MnI(H₂O)₅⁺ (aq), octahedral, sextet; ωB97M-V/SMD//B3LYP-D4 with no outer waters; Mn–I Wiberg BO: 0.30; smallest WBI between Mn and a coordinated water molecule: 0.13; largest Mn–O(water) Wiberg bond index: 0.14